First-principles data

Sn2PbSeTe2 (space group P3m1, #156) by PET-OMat-S (machine-learned potential) (remark: without LO-TO splitting) => highest optical phonon frequency at Γ 137 1/cm